Within LAK on r2SCAN geometries, a Zn atom (bonded to 3 O and 1 H; to 4 O without the defect; 1.88 Å from the defect) at an O vacancy holding one H (charge +1; as H on metal; the missing O was bonded to 1 In, 2 Ga and 1 Zn; nearest metals Ga at 1.9 Å, Zn at 2.1 Å, In at 2.3 Å, Ga at 2.5 Å and Ga at 2.9 Å) in InGaZnO<sub>4</sub> in the amorphous phase (remark: such values missed their lab check; a learned potential made the glass) is found to have a quadrupole coupling C_Q of ⁶⁷Zn of 31.1 MHz.

A C atom (in C6H16HfN2; bonded to 2 H, N and C; one of 2 alike) of the adsorbed product of the step O-H* + O-Hf(NEtMe)3* → (O)2Hf(NEtMe)2* + HNEtMe (earlier: Hf(NEtMe)4 binds at O-H and loses NEtMe as HNEtMe) on hydroxylated α-cristobalite SiO<sub>2</sub>(101) (single silanols, 4.9 OH/nm²) (coverage 0.61 per nm²) was studied in PBEsol ΔSCF on r2SCAN+rVV10 geometries (remark: its lab check passed, but had no case like this; the product may have lower forms), where its core-level C 1s binding energy (from the vacuum level of the adsorbate-free surface, calibrated to one measured line) equals 291.16 eV.